DFT results

Task: estimate the r²SCAN+rVV10 result for the reaction [C4H7O]* + Hf(MeCp)2Me(OMe) → Me* + [C4H7O]Hf(MeCp)2(OMe)* (Hf(MeCp)2Me(OMe) = methoxo(methyl)bis(methylcyclopentadienyl)hafnium) at a full inhibitor layer of butanal (bound by butanal → C4H7O* + ½ H2; 3.8 per nm²) on bare Ru(0001) (1.57 nm² cell) (remark: not checked against measurements; a product has no bond to the surface, and might desorb).
Answer: reaction energy (from the separated reactants to the adsorbed products) -0.81 eV

Task: estimate the r²SCAN+rVV10//rev-vdW-DF2 result for *BHBr → *BH + *Br over Mo(110) (remark: not checked against measurements).
Answer: reaction energy (each species adsorbed separately) -1.05 eV